| Compound | System | Functional | Length of its H-Cl bond to the surface or its ligands (before the kick) [Å] | q(H) of the kicked atom (Bader partitioning, before recoil) [e] | pre-recoil average Bader net charge of the chlorine atoms bonded to it [e] |
|---|---|---|---|---|---|
| α-cristobalite SiO2(101) with 4.9 single silanols per nm², then modified (added HCl: 3.7 per nm²) | recoil ejection of H from the surface, kick along the outward normal to the H atom and not to its ligands, which has 1 H-Cl bond to the surface or its ligands and lies 0.40 Å below the highest atom, 1.63 nm² cell at 0 K | r²SCAN | 1.37 | 0.41 | -0.48 |